With a learned potential, quasi-harmonic to first order, on a structure that the potential relaxed and DFT didn't, we obtain for hexagonal CuSn (P6_3/mmc, #194) a thermal expansion along c at 300 K by a learned potential of 15.0 10⁻⁶/K.
With PBEsol, we obtain for the (111) surface of Tc5Si3 (I4/mcm) a work function of 4.70 eV.
With r²SCAN, we obtain for rhombohedral MgWMo2N6 (R3m, #160) a formation energy of -0.67 eV/atom.
Calculations on monoclinic Cu2InSbS4 (Cm, #8) with r2SCAN+rVV10 yield a net magnetic moment of 0.00 μB/atom.